With HSE06-D3(BJ)//r2SCAN+rVV10, we obtain for the reaction [C2H5S]* + HfCl4 → Cl* + [C2H5S]HfCl3 at a full inhibitor layer of ethanethiol (bound by EtSH + OH* → C2H5S* + H2O; 3.3 per nm²) on non-crystalline HfO2 with 6.7 surface OH groups per square nanometer (surface cell area 1.19 nm²) (remark: not checked against measurements; one patch of a glass that a learned potential made) a reaction energy from the separated reactants to the separated products of 0.17 eV.
With optB88-vdW//r2SCAN+rVV10, we obtain for the reaction O-H* + Mo(NtBu)2(NMe2)2 → O-Mo(NtBu)2(NMe2)* + HNMe2 (Mo(NtBu)2(NMe2)2 = bis(tert-butylimido)bis(dimethylamido)molybdenum) on methylated amorphous SiO2 (a model of SiOCH), with 2.8 Si-CH3 and 1.4 OH per nm² (1.45 nm² cell) (remark: not checked against measurements; one patch of a glass that a learned potential made; the slab may have a lower form) a reaction energy to the adsorbed products, relative to the separated reactants of -2.04 eV, a reaction energy from the separated reactants to the separated products of -1.11 eV and a byproduct desorption energy, E_des of 0.93 eV.
With rev-vdW-DF2, we obtain for surface decomposition of Al(CH3)ClI* to Al(CH3)Cl* + I* on the Al termination of Al3Ti(110) (remark: this method puts whole depositions too far uphill) an energy change of the surface reaction, each species adsorbed on its own of 0.05 eV.
With RPBE//r2SCAN+rVV10, we obtain for the reaction MoO2Br2 → MoO2Br* + Br* on Cu(111) (clean surface) (surface cell area 0.88 nm²) (remark: not checked against measurements) a reaction energy to the adsorbed products, relative to the separated reactants of -0.02 eV.
Calculations on the formation of acac* and Si(CH3)2* from Si(CH3)2(OC(CH3)(CHC(CH3)(O)))* on the (110) surface of molybdenum (acac: acetylacetonate) with r2SCAN+rVV10//rev-vdW-DF2 (remark: not checked against measurements) yield an energy change of the surface reaction, each species adsorbed on its own of -0.31 eV.
Calculations on the reaction Ru(chd)(CO)3* → Ru(cyclo[CH2CHCHCHCHCH])(CO)3* + H* on Ru(10-11) (chd: 1,3-cyclohexadiene) with r2SCAN+rVV10//rev-vdW-DF2 (remark: this method puts whole depositions too far uphill) yield an energy change of the surface reaction, each species adsorbed on its own of -0.56 eV.
Calculations on the reaction Rh(Me-amd)(CO)2* + O* → Rh(Me-amd)(CO)* + CO2* on Rh(111) (Me-amd: N,N'-dimethylacetamidinate) with optB88-vdW//rev-vdW-DF2 (remark: this method puts whole depositions too far uphill) yield an energy change of the surface reaction, each species adsorbed on its own of 0.40 eV.
Calculations on surface decomposition of CH3OH* to CH3O* + H* on the Si termination of Mo3Si(110) with optB88-vdW//rev-vdW-DF2 (remark: not checked against measurements) yield an energy change of the surface reaction, each species adsorbed on its own of -0.30 eV.
With RPBE//rev-vdW-DF2, we obtain for the elementary step CH2CHNH* → CH2CHN* + H* at the Al/Ni-terminated (110) surface of NiAl (remark: not checked against measurements) an energy change of the surface reaction, each species adsorbed on its own of -0.01 eV.
Calculations on the etch step (*N)3Si(NH2) + H2O(g) → (*N)3Si(OH) + NH3(g) (H2O replacing NH2) on a-Si3N4 with 4.3 NH2/nm² and 4.3 NH/nm² (at the Si atom initially coordinated to four N atoms at 1.73, 1.73, 1.79 and 1.79 Å, breaking the 1.73 Å bond, 1.16 nm² supercell) with RPBE//r2SCAN+rVV10 (remark: not checked against measurements; its edge-sharing tetrahedra may be unusually reactive; one patch of a glass that a learned potential made; one site of one small amorphous model; the surface is metastable, as it has a lower form) yield a reaction energy from separated reactants to separated products of -0.60 eV, a final-state energy relative to the separated reactants (products still adsorbed) of -0.56 eV and an energy required to desorb the volatile reaction product of -0.04 eV.
Calculations on the reaction between RuCl2(CO)3 and SiH3 adsorbates giving surface-bound RuCl(CO)3 and SiH3Cl on the (110) face of CsCl-type RuSi terminated by both ruthenium and silicon with optB88-vdW//rev-vdW-DF2 (remark: this method puts whole depositions too far uphill) yield an energy change of the surface reaction, each species adsorbed on its own of -0.44 eV.
Calculations on the reaction SiI3CH2CHCH2* → SiI2CH2CHCH2* + I* on Co/Si-terminated CoSi(100) with optB88-vdW//rev-vdW-DF2 (remark: not checked against measurements; a pose with a barely broken bond is lower) yield an energy change of the surface reaction, each species adsorbed on its own of -1.46 eV.
Calculations on the reaction HfCl4 → HfCl3* + Cl* on non-crystalline InGaZnO4 with 6.9 surface OH groups per square nanometer (surface cell area 1.16 nm²) with r2SCAN+rVV10 (remark: not checked against measurements; one patch of a glass that a learned potential made; other bonds change too; the slab has a lower form) yield a ΔEr for forming the adsorbed products from the non-interacting reactants, with the surface annealed of -3.26 eV.
Calculations on the reaction O-H* + SiMe3(NMe2) → O-SiMe3* + HNMe2 (SiMe3(NMe2) = (dimethylamino)trimethylsilane) on TiN(111) covered by a complete O layer continuing the N sublattice, with H on one third of the O atoms (surface cell area 0.93 nm²) with rev-vdW-DF2//r2SCAN+rVV10 (remark: not checked against measurements) yield a reaction energy to the adsorbed products, relative to the separated reactants of -0.82 eV, a reaction energy from the separated reactants to the separated products of -0.66 eV and a byproduct desorption energy, E_des of 0.16 eV.
Calculations on the reaction H* + H* → H2(g) (recombinative desorption; both atoms leave one Si atom) with both atoms from the first of two neighbouring top atoms that aren't dimerised (SiH-H and SiH-H) on H-covered Si(001)-2×1, strained by −3.0% in its plane (2.22 nm² cell) with rev-vdW-DF2//r2SCAN+rVV10 (remark: not checked against measurements) yield a ΔE to the non-interacting products (reaction energy) of 1.41 eV, an E_rxn, adsorbed final state, no desorption of 1.36 eV and an E_des (product) of 0.05 eV.
Calculations on dissociation of adsorbed CF2C(O)CC(CF3)O into CF3C(O)CC(CF)O* and F* on Al-terminated θ-CuAl2(001) with rev-vdW-DF2 (remark: not checked against measurements; the surface itself rearranges) yield an energy change of the surface reaction, each species adsorbed on its own of -1.71 eV.
Calculations on the decomposition of surface-bound SiCl2SiCl3 to surface-bound SiCl3 and SiCl2 on silicon-terminated C54-TiSi2(111) with RPBE//rev-vdW-DF2 (remark: not checked against measurements) yield an energy change of the surface reaction, each species adsorbed on its own of -0.16 eV.
With PBE0-D3(BJ) on r2SCAN+rVV10 geometries, we obtain for the reaction P-O + HF → P-F + H-O of one molecule with one P-O bond in PSG with a 1:8 P:Si atomic ratio (modeled as Si32P4O74) (for one 1.58 Å P–O bond chosen for its low-energy transition state, attacked P coordinated by 4 O, leaving O by 2 P, P–O–P angle 132°) (remark: the same calculation in r2SCAN+rVV10 missed its lab check on reaction energies; the glass is a bond-switching model) a product-state energy with the free molecule plus empty glass as the zero of energy (negative = more stable) of -0.27 eV.
With r2SCAN on r2SCAN+rVV10 geometries, we obtain for the reaction Si-O + H2O → Si-OH + H-O of one molecule with one Si-O bond in MgSiO3 in the amorphous state (lowest of all such bonds tested) (remark: the same calculation in r2SCAN+rVV10 missed its lab check on reaction energies; a learned potential made the glass; the search is unsure in glasses with a metal) a product-state energy with the free molecule plus empty glass as the zero of energy (negative = more stable) of -0.75 eV.
Calculations on the elementary step AlClI2* → AlClI* + I* at the Al/Sc-terminated (111) surface of Al3Sc with rev-vdW-DF2 (remark: this method puts whole depositions too far uphill) yield an energy change of the surface reaction, each species adsorbed on its own of -0.12 eV.
With rev-vdW-DF2, we obtain for the decomposition of surface-bound Ir(CH2CHCH2) to surface-bound Ir(CH2CHCH) and hydrogen adatom on Ir(211) (remark: this method puts whole depositions too far uphill) an energy change of the surface reaction, each species adsorbed on its own of -0.33 eV.
Calculations on the elementary step CH2CH* → CH2C* + H* on the Si-terminated (011) surface of PtSi (axes b < a < c) with rev-vdW-DF2 (remark: not checked against measurements; the surface itself rearranges) yield an energy change of the surface reaction, each species adsorbed on its own of 0.80 eV.
With optB88-vdW//r2SCAN+rVV10, we obtain for the reaction [C6H5O]* + MoCl5 → Cl* + [C6H5O]MoCl4 at a full inhibitor layer of phenol (bound by phenol + OH* → C6H5O* + H2O; 3.6 per nm²) on non-crystalline Al2O3 with 7.2 surface OH groups per square nanometer (surface cell area 1.11 nm²) (remark: not checked against measurements; one patch of a glass that a learned potential made; the slab has a lower form) a reaction energy from the separated reactants to the separated products of 0.69 eV.
With HSE06-D3(BJ)//r2SCAN+rVV10, we obtain for the reaction H* + H* → H2(g) (recombinative desorption) at neighbouring atoms of two dimers in one row (Si-H and Si-H) on otherwise clean Si(001)-2×1 having one Sb atom as dimer partner of the first atom (2.36 nm² supercell) (remark: not checked against measurements; a bare dimer is flat rather than buckled in some state) a ΔE to the non-interacting products (reaction energy) of 2.11 eV, an E_rxn, adsorbed final state, no desorption of 2.15 eV and an E_des (product) of -0.04 eV.
Calculations on the ligand transfer F* + GaCl3 → Cl* + GaFCl2, which hands Cl to a top Zn atom (originally bonded to 4 F and 1 O) on fluorinated wurtzite ZnO(10-10), with 11.9 F per nm² (1.34 nm² cell) with ωB97M-V//r2SCAN+rVV10 (remark: not checked against measurements; a surface atom is also pulled from its site; other bonds change too; the product has a lower form; the surface is metastable, as it has a lower form) yield a reaction energy from the separated reactants to the separated products of 1.13 eV and a reaction energy of the product desorption step of 2.51 eV.
With ωB97M-V//r2SCAN+rVV10, we obtain for the reaction Mg (adatom) + Ga (top layer) → Mg (top layer) + Ga (adatom) (an adatom's exchange into the top layer) on clean GaP (110) facet (1.25 nm² supercell) (remark: not checked against measurements) a ΔrE of 0.23 eV and a ΔE to the best-site product found of -0.40 eV.
With RPBE//rev-vdW-DF2, we obtain for surface decomposition of AlH2Cl* to AlHCl* + H* on the Al termination of Al3Ta(110) (remark: this method puts whole depositions too far uphill) an energy change of the surface reaction, each species adsorbed on its own of 0.67 eV.
With rev-vdW-DF2 on r2SCAN+rVV10 geometries, we obtain for the reaction Al-O + H2O → Al-OH + H-O of one molecule with one Al-O bond in MgAl2O4 in the amorphous state (attack at Al 4-fold coordinated by O, leaving O linked to 2 Al and 1 Mg at 96° and 132° to the reacting bond, one 1.75 Å bond chosen for low product energy) (remark: the same calculation in r2SCAN+rVV10 missed its lab check on reaction energies; a learned potential made the glass; other bonds change too; the search is unsure in glasses with a metal; the molecule falls apart with no barrier; the attacked bond doesn't fully break; includes a lasting rearrangement of the glass) a product-state energy with the free molecule plus empty glass as the zero of energy (negative = more stable) of -0.92 eV.
Calculations on the reaction Al-N + HF → Al-F + H-N of one molecule with one Al-N bond in amorphous AlN (lowest found in a search over such bonds) with PBE0-D3(BJ) on r2SCAN+rVV10 geometries (remark: the same calculation in r2SCAN+rVV10 missed its lab check on reaction energies; a learned potential made the glass; the search is unsure in glasses with a metal; the attacked bond doesn't fully break) yield a product-state energy with the free molecule plus empty glass as the zero of energy (negative = more stable) of -2.69 eV.
Calculations on the reaction [CH3O3S]* + HfCl4 → Cl* + [CH3O3S]HfCl3* at a full inhibitor layer of methanesulfonic acid (bound by MeSO3H → CH3SO3* + ½ H2; 6.1 per nm²), less one molecule per cell, on W(110) (clean surface) (surface cell area 1.48 nm²) with optB88-vdW//r2SCAN+rVV10 (remark: not checked against measurements) yield a reaction energy to the adsorbed products, relative to the separated reactants of -0.70 eV.
With RPBE//r2SCAN+rVV10, we obtain for the reaction MoOCl4 → MoCl4* + O* on disordered RuO2 layer on Ru(0001), with 3.8 OH per nm² (a model of ruthenium's native oxide) (1.57 nm² cell) (remark: not checked against measurements; its electronic state is in doubt; one patch of a glass that a learned potential made; the product is barely a minimum; the reference surface relaxed to a lower form; the surface rearranged as it relaxed) a reaction energy to the adsorbed products, relative to the separated reactants of 0.49 eV.
With optB88-vdW//rev-vdW-DF2, we obtain for SiCl3CH2CHCH2* → CH2CHCH2* + SiCl3* on Si-terminated NiSi2(111) (remark: not checked against measurements) an energy change of the surface reaction, each species adsorbed on its own of -0.40 eV.